Calculated properties

[HSE] an O vacancy with added 2 H near the interface of amorphous SiO2 on amorphous InGaZnO4 (model 2), 1.7 Å into the amorphous SiO2 from interface 1 (remark: one site in one model; one charge is only metastable; the passivant doesn't stay bonded at the defect; includes a wider rearrangement of the stack; an unsure charge correction; its depth differs with its charge; this method missed its lab check): transition level above valence band of amorphous InGaZnO4 (+4/+3) = 4.98 eV
[TASK] V_Ga in the near-interface region of an amorphous Al2O3/amorphous InGaZnO4 heterostructure, 0.4 Å into the a-InGaZnO4 from interface 1 (remark: one site in one model; a metastable level in HSE06; the glass itself may hold the carrier; the same calculation in HSE06 missed its lab check): transition level above valence band of amorphous InGaZnO4 (-2/-3) = 0.40 eV